DFT results

bare Mo(110) surface relative to amorphous SiO2 with 4.1 OH nm⁻², initial uptake of bis(ethylbenzene)molybdenum after the inhibitor butanal (100 Pa; a full layer wherever it stays), precursor pressure of 10 Pa | transition-state theory on rev-vdW-DF2//r2SCAN+rVV10 (no better than guessing on published processes) (remark: this method missed its lab check on sticking probabilities; first steps on ideal surfaces, not a film's selectivity; one patch of a glass that a learned potential made; the limits are for a further step that takes 1 s or no time; the slab has a lower form; this approach missed its lab check on selectivity; uptake on Mo(110) may be too high; uptake on SiO2 is rough) | lower bound on the uptake rate on Mo(110) relative to that on SiO2 at 150 °C, as log10: -27.7 | lower bound on the uptake rate on Mo(110) relative to that on SiO2 at 250 °C, as log10: -22.4 | lower bound on the uptake rate on Mo(110) relative to that on SiO2 at 350 °C, as log10: -18.9 | log10(uptake rate on Mo(110) / uptake rate on SiO2) at 150 °C, upper limit: -25.3 | log10(uptake rate on Mo(110) / uptake rate on SiO2) at 250 °C, upper limit: -17.9 | log10(uptake rate on Mo(110) / uptake rate on SiO2) at 350 °C, upper limit: -12.8